DFT results

PBEsol (partly with r2SCAN force constants) + T-matrix and Boltzmann transport gives nitrogen vacancies in wurtzite InN in P6_3mc (charge state +1, free-carrier scattering neglected, defect concentration 1 × 10²⁰ cm⁻³, directionally averaged) (remark: the same calculation in r2SCAN missed its lab check on dopants that give free carriers; the defect's scattering is probably a little low; the host's gap nearly or wholly closes in this functional; a lower structure may have been missed; this charge state may not be the stable one) a phonon heat conductivity at a temperature of 200 K of 51.9 W/m·K, a phonon heat conductivity at a temperature of 400 K of 31.1 W/m·K and a phonon heat conductivity at a temperature of 600 K of 22.8 W/m·K.